compound & system & method & remark & result \\
\hline
the gas-phase reaction [AlMe2(SMe)]2 → 2 AlMe2(SMe) & - & a collision-limit estimate on ωB97M-V//PBE0-D3(BJ) & not checked against measurements & log₁₀ of the upper-bound high-pressure-limit rate coefficient in s⁻¹ at 200 °C 2.1; log₁₀ of the upper-bound high-pressure-limit rate coefficient in s⁻¹ at 300 °C 5.4; log₁₀ of the upper-bound high-pressure-limit rate coefficient in s⁻¹ at 400 °C 7.6 \\
gas-phase reaction SnMe2(OMe)2 → SnMe2(OMe) + OMe & - & a collision-limit estimate on r²SCAN-D4//PBE0-D3(BJ) & not checked against measurements & log₁₀ of the upper-bound high-pressure-limit rate coefficient in s⁻¹ at 200 °C -15.0; log₁₀ of the upper-bound high-pressure-limit rate coefficient in s⁻¹ at 300 °C -9.0; log₁₀ of the upper-bound high-pressure-limit rate coefficient in s⁻¹ at 400 °C -4.8 \\
gas-phase reaction W(OiPr)6 → W(OiPr)5 + OiPr & - & a collision-limit estimate on ωB97M(2)//PBE0-D3(BJ) & not checked against measurements & log₁₀ of the upper-bound high-pressure-limit rate coefficient in s⁻¹ at 200 °C -14.9; log₁₀ of the upper-bound high-pressure-limit rate coefficient in s⁻¹ at 300 °C -8.5; log₁₀ of the upper-bound high-pressure-limit rate coefficient in s⁻¹ at 400 °C -3.9 \\
gas-phase reaction WCl5I → WCl5 + I & - & a collision-limit estimate on PBE0-D3(BJ) & not checked against measurements; spin-orbit coupling is treated only roughly & log₁₀ of the upper-bound high-pressure-limit rate coefficient in s⁻¹ at 200 °C 8.6; log₁₀ of the upper-bound high-pressure-limit rate coefficient in s⁻¹ at 300 °C 10.0; log₁₀ of the upper-bound high-pressure-limit rate coefficient in s⁻¹ at 400 °C 11.0 \\
gas-phase reaction Ru(allyl)2(cod) → Ru(allyl)2 + cod & cod: 1,5-cyclooctadiene & a collision-limit estimate on ωB97M-V//PBE0-D3(BJ) & not checked against measurements; unsure, as CCSD(T) disagrees; a ground state's spin is unsure & log₁₀ of the upper-bound high-pressure-limit rate coefficient in s⁻¹ at 200 °C -3.6; log₁₀ of the upper-bound high-pressure-limit rate coefficient in s⁻¹ at 300 °C 0.8; log₁₀ of the upper-bound high-pressure-limit rate coefficient in s⁻¹ at 400 °C 3.8 \\
gas-phase reaction RhCl → Rh + Cl & - & a collision-limit estimate on PBE0-D3(BJ) & not checked against measurements; spin-orbit coupling is treated only roughly; a ground state's spin is unsure & log₁₀ of the upper-bound high-pressure-limit rate coefficient in s⁻¹ at 200 °C -26.4; log₁₀ of the upper-bound high-pressure-limit rate coefficient in s⁻¹ at 300 °C -19.2; log₁₀ of the upper-bound high-pressure-limit rate coefficient in s⁻¹ at 400 °C -14.2 \\
gas-phase reaction BBr3(PMe3) → BBr3 + PMe3 & - & a collision-limit estimate on ωB97M(2)//PBE0-D3(BJ) & not checked against measurements & log₁₀ of the upper-bound high-pressure-limit rate coefficient in s⁻¹ at 200 °C 2.4; log₁₀ of the upper-bound high-pressure-limit rate coefficient in s⁻¹ at 300 °C 5.3; log₁₀ of the upper-bound high-pressure-limit rate coefficient in s⁻¹ at 400 °C 7.3 \\
gas-phase reaction WF3Cl3 → WF3Cl2 + Cl & - & a collision-limit estimate on CCSD(T)//PBE0-D3(BJ) & not checked against measurements & log₁₀ of the upper-bound high-pressure-limit rate coefficient in s⁻¹ at 200 °C -9.8; log₁₀ of the upper-bound high-pressure-limit rate coefficient in s⁻¹ at 300 °C -5.0; log₁₀ of the upper-bound high-pressure-limit rate coefficient in s⁻¹ at 400 °C -1.7 \\
gas-phase reaction TiF4(OMe2) → TiF4 + Me2O & - & a collision-limit estimate on ωB97M-V//PBE0-D3(BJ) & not checked against measurements & log₁₀ of the upper-bound high-pressure-limit rate coefficient in s⁻¹ at 200 °C 10.7; log₁₀ of the upper-bound high-pressure-limit rate coefficient in s⁻¹ at 300 °C 11.8; log₁₀ of the upper-bound high-pressure-limit rate coefficient in s⁻¹ at 400 °C 12.6 \\
gas-phase reaction GaH → Ga + H & - & a collision-limit estimate on r²SCAN-D4//PBE0-D3(BJ) & not checked against measurements & log₁₀ of the upper-bound high-pressure-limit rate coefficient in s⁻¹ at 200 °C -14.6; log₁₀ of the upper-bound high-pressure-limit rate coefficient in s⁻¹ at 300 °C -9.4; log₁₀ of the upper-bound high-pressure-limit rate coefficient in s⁻¹ at 400 °C -5.7 \\
gas-phase reaction Zn(OH) → Zn + OH & - & a collision-limit estimate on CCSD(T)//PBE0-D3(BJ) & not checked against measurements & log₁₀ of the upper-bound high-pressure-limit rate coefficient in s⁻¹ at 200 °C -4.8; log₁₀ of the upper-bound high-pressure-limit rate coefficient in s⁻¹ at 300 °C -1.4; log₁₀ of the upper-bound high-pressure-limit rate coefficient in s⁻¹ at 400 °C 1.0 \\
the gas-phase reaction MgCp2(NHMe2) → MgCp2 + HNMe2 & - & a collision-limit estimate on r²SCAN-D4//PBE0-D3(BJ) & not checked against measurements; at the collision or kT/h limit & log₁₀ of the upper-bound high-pressure-limit rate coefficient in s⁻¹ at 300 °C 13.1 \\
the gas-phase reaction Sn(NMe2)2(OiPr)2 → Sn(NMe2)2(OiPr) + OiPr & - & a collision-limit estimate on r²SCAN-D4//PBE0-D3(BJ) & not checked against measurements & log₁₀ of the upper-bound high-pressure-limit rate coefficient in s⁻¹ at 200 °C -9.5; log₁₀ of the upper-bound high-pressure-limit rate coefficient in s⁻¹ at 300 °C -4.2; log₁₀ of the upper-bound high-pressure-limit rate coefficient in s⁻¹ at 400 °C -0.5 \\
gas-phase reaction MnCp(CO)2(CNMe) → MnCp(CO)2 + CNMe & CNMe: methyl isocyanide & a collision-limit estimate on PBE0-D3(BJ) & not checked against measurements; a ground state's spin is unsure & log₁₀ of the upper-bound high-pressure-limit rate coefficient in s⁻¹ at 200 °C -2.3; log₁₀ of the upper-bound high-pressure-limit rate coefficient in s⁻¹ at 300 °C 1.5; log₁₀ of the upper-bound high-pressure-limit rate coefficient in s⁻¹ at 400 °C 4.1 \\
gas-phase reaction P(tBu)Cl2 → PCl2 + tBu & - & a collision-limit estimate on ωB97M-V//PBE0-D3(BJ) & not checked against measurements & log₁₀ of the upper-bound high-pressure-limit rate coefficient in s⁻¹ at 200 °C -9.9; log₁₀ of the upper-bound high-pressure-limit rate coefficient in s⁻¹ at 300 °C -4.7; log₁₀ of the upper-bound high-pressure-limit rate coefficient in s⁻¹ at 400 °C -1.0 \\
gas-phase reaction V(NtBu)Br3 → V(NtBu)Br2 + Br & - & a collision-limit estimate on CCSD(T)//PBE0-D3(BJ) & not checked against measurements & log₁₀ of the upper-bound high-pressure-limit rate coefficient in s⁻¹ at 200 °C -13.1; log₁₀ of the upper-bound high-pressure-limit rate coefficient in s⁻¹ at 300 °C -7.6; log₁₀ of the upper-bound high-pressure-limit rate coefficient in s⁻¹ at 400 °C -3.8 \\
gas-phase reaction AuCl(PMe3) → AuCl + PMe3 & - & a collision-limit estimate on ωB97M-V//PBE0-D3(BJ) & not checked against measurements & log₁₀ of the upper-bound high-pressure-limit rate coefficient in s⁻¹ at 200 °C -12.9; log₁₀ of the upper-bound high-pressure-limit rate coefficient in s⁻¹ at 300 °C -7.5; log₁₀ of the upper-bound high-pressure-limit rate coefficient in s⁻¹ at 400 °C -3.7 \\
the gas-phase reaction ReBr3 → ReBr2 + Br & - & a collision-limit estimate on PBE0-D3(BJ) & not checked against measurements & log₁₀ of the upper-bound high-pressure-limit rate coefficient in s⁻¹ at 200 °C -13.7; log₁₀ of the upper-bound high-pressure-limit rate coefficient in s⁻¹ at 300 °C -8.6; log₁₀ of the upper-bound high-pressure-limit rate coefficient in s⁻¹ at 400 °C -5.1 \\
gas-phase reaction TeH(NHtBu) → TeH + NHtBu & - & a collision-limit estimate on ωB97M(2)//PBE0-D3(BJ) & not checked against measurements; spin-orbit coupling is treated only roughly & log₁₀ of the upper-bound high-pressure-limit rate coefficient in s⁻¹ at 200 °C -4.1; log₁₀ of the upper-bound high-pressure-limit rate coefficient in s⁻¹ at 300 °C -0.2; log₁₀ of the upper-bound high-pressure-limit rate coefficient in s⁻¹ at 400 °C 2.5 \\
the gas-phase reaction [ZnMe(OEt)]2 → 2 ZnMe(OEt) & - & a collision-limit estimate on PBE0-D3(BJ) & not checked against measurements & log₁₀ of the upper-bound high-pressure-limit rate coefficient in s⁻¹ at 200 °C 3.0; log₁₀ of the upper-bound high-pressure-limit rate coefficient in s⁻¹ at 300 °C 5.9; log₁₀ of the upper-bound high-pressure-limit rate coefficient in s⁻¹ at 400 °C 7.9 \\
gas-phase reaction MgH2 → MgH + H & - & a collision-limit estimate on ωB97M(2)//PBE0-D3(BJ) & not checked against measurements & log₁₀ of the upper-bound high-pressure-limit rate coefficient in s⁻¹ at 200 °C -15.6; log₁₀ of the upper-bound high-pressure-limit rate coefficient in s⁻¹ at 300 °C -10.0; log₁₀ of the upper-bound high-pressure-limit rate coefficient in s⁻¹ at 400 °C -6.1 \\
the gas-phase reaction SbMe2Et → SbMe2 + Et & - & a collision-limit estimate on PBE0-D3(BJ) & not checked against measurements & log₁₀ of the upper-bound high-pressure-limit rate coefficient in s⁻¹ at 200 °C -5.6; log₁₀ of the upper-bound high-pressure-limit rate coefficient in s⁻¹ at 300 °C -1.3; log₁₀ of the upper-bound high-pressure-limit rate coefficient in s⁻¹ at 400 °C 1.7 \\
gas-phase reaction Ir(acac)(chd) → Ir(acac) + chd & acac: acetylacetonato, chd: 1,3-cyclohexadiene & a collision-limit estimate on ωB97M-V//PBE0-D3(BJ) & not checked against measurements & log₁₀ of the upper-bound high-pressure-limit rate coefficient in s⁻¹ at 200 °C -24.2; log₁₀ of the upper-bound high-pressure-limit rate coefficient in s⁻¹ at 300 °C -16.5; log₁₀ of the upper-bound high-pressure-limit rate coefficient in s⁻¹ at 400 °C -11.0 \\
the gas-phase reaction AlEt3(NHMe2) → AlEt3 + HNMe2 & - & a collision-limit estimate on PBE0-D3(BJ) & not checked against measurements & log₁₀ of the upper-bound high-pressure-limit rate coefficient in s⁻¹ at 200 °C 6.4; log₁₀ of the upper-bound high-pressure-limit rate coefficient in s⁻¹ at 300 °C 8.5; log₁₀ of the upper-bound high-pressure-limit rate coefficient in s⁻¹ at 400 °C 10.0 \\